Computed values

BaPdRuSiGe (space group C222) (2/2 SL) was studied in r2SCAN, where its average nearest-neighbor distance around Si (CN = 4) equals 2.377 Å. ZnSiPSb (space group Cc) was studied in HSE06, where its average nearest-neighbor distance around Si (CN = 4) equals 2.421 Å.